DFT results

[r²SCAN] Y2MnGe2 (#12): Y 4d projected DOS at the Fermi level (states/eV per Y atom) = 0.20, Mn 3d projected DOS at the Fermi level (states/eV per Mn atom) = 0.13, Ge 4s projected DOS at the Fermi level (states/eV per Ge atom) = 0.006, Ge 4p projected DOS at the Fermi level (states/eV per Ge atom) = 0.066
[r²SCAN+U] TlCuFeF6 (#5): volume per atom = 16.5 Å3/atom
[r²SCAN with spin–orbit coupling] C4H12N12Na2O6 (#12): VB spin splitting = 0.00 meV, spin-splitting coefficient α_VB = 0.00 eV Å, conduction band spin-splitting energy = 0.00 meV, spin-splitting parameter α of the conduction band = 0.00 eV Å
[HSE] Al2TiBr8 (#58): theoretical energy gap = 3.05 eV